compound, symmetry, system, method, remark, result
AlBN2, P3m1, -0.75% biaxial strain in the (0001) plane, LDA, -, energy difference ΔE with respect to the unstrained lattice 1.685 meV atom⁻¹; average in-plane stress (σxx + σyy)/2 (tensile > 0) -4.578 GPa
Hf2MnIn, P4/mmm, -, AM05, -, elastic stiffness coefficient c13 109.0 GPa; elastic stiffness coefficient c33 120.8 GPa; elastic stiffness coefficient c44 64.25 GPa; Poisson's ratio (Hill) 0.319; longitudinal wave speed cL in a polycrystal 4.045 km/s; S-wave velocity of the polycrystalline material 2.084 km/s
Mo6C5, C2/m, -, r²SCAN, without LO-TO splitting, maximum zone-center phonon frequency (no LO-TO splitting) 793 cm⁻¹
LuYTl6, P4/mmm, +1.5% shear strain between [100] and [001], r²SCAN, -, density of states within about 0.2 eV of the Fermi energy 0.453 states/eV per atom; energy difference ΔE with respect to the unstrained lattice 0.430 meV atom⁻¹; τ_shear 0.357 GPa
Ca3MgO12, C2, -, PBEsol, -, electron effective mass m* 1.89 m₀
Ge7Si, P-4m2, -2.4% biaxial strain in the (001) plane, PBEsol, -, energy difference ΔE with respect to the unstrained lattice 11.20 meV atom⁻¹; average in-plane stress (σxx + σyy)/2 (tensile > 0) -3.443 GPa
Li2InGaS4, I-42m, -, PET-MAD-S 1.6+D3(BJ) (machine-learned potential), -, E_f -1.24 eV/atom
Hf2S2TeSe, Imm2, -, PET-MAD-S 1.6 (machine-learned potential), without LO-TO splitting, maximum zone-center phonon frequency (no LO-TO splitting) 319 cm⁻¹
Au4Al5, P-1, -, LDA, -, density of states within about 0.2 eV of the Fermi energy 0.264 states/eV per atom
Cd2Nb2O7, C2/m, -, HSE06, -, calculated minimum direct band gap 4.900 eV
AlMoN2, Pmma, on the lattice of VMoN2, r²SCAN, -, density of states within about 0.2 eV of the Fermi energy 0.364 states/eV per atom
Y4BSeS2, Imma, Imma order with 62% unlike pairs, HSE06, -, density of states within about 0.4 eV of the Fermi energy 0.271 states/eV per atom
Al4Se4TeS, Pmm2, -3% biaxial strain in the (100) plane, M05-2X, -, calculated Eg 5.45 eV
Rb2CaMgBi2, P-4m2, -, PET-OMat-S+D3(BJ) (machine-learned potential), -, incompressibility 19 GPa
Ni2CoIn2, P3m1, -, PBEsol, -, calculated density 8.793 g cm⁻³; mean nearest-neighbour (NN) spacing 2.457 Å; length of lattice vector a 4.213 Å; cell parameter along the c axis 4.986 Å; mean distance between the cobalt site and the 11 closest atoms 2.691 Å
Au8Sn3, C2/m, -, MS0, -, density of states within about 0.4 eV of the Fermi energy 0.322 states/eV per atom